DFT results

formula & symmetry & functional & result \\
\hline
TiSi2O6 & #5 & GGA-PBE & average distance from Si to its 4 nearest neighbors 1.633 Å; average distance from Ti to its 4 nearest neighbors 1.816 Å \\
ordered GeSn1.5Si0.5N4 & #6 & GGA-PBEsol & average distance from Si to its 4 nearest neighbors 1.786 Å; average distance from Sn to its 4 nearest neighbors 2.024 Å \\
ordered Sn0.5Si0.5O2 & #5 & GGA-PBE & average distance from Si to its 4 nearest neighbors 1.633 Å \\
ordered ZnSn0.5Si0.25Ge0.25N2 & #1 & r2SCAN meta-GGA & average distance from Si to its 4 nearest neighbors 1.759 Å \\
SiGe2 & #20 & r2SCAN meta-GGA & average distance from Si to its 4 nearest neighbors 2.435 Å \\
Si2GeN4 & #74 & GGA-PBEsol & average distance from Si to its 4 nearest neighbors 1.846 Å \\
SnSi2O6 & C2 & GGA-PBEsol & average distance from Si to its 4 nearest neighbors 1.632 Å \\
SiGeCO2 & #20 & PBE+D3(BJ) & average distance from Si to its 4 nearest neighbors 1.760 Å \\
ordered Sn0.25Si0.25Ge0.5 & #6 & r2SCAN meta-GGA & average distance from Si to its 4 nearest neighbors 2.453 Å \\
ordered Ge0.5SnSi1.5N4 & #6 & GGA-PBEsol & average distance from Si to its 4 nearest neighbors 1.759 Å; average distance from Sn to its 4 nearest neighbors 2.018 Å \\
HfSi3O8 & #5 & GGA-PBE & average distance from Si to its 4 nearest neighbors 1.629 Å \\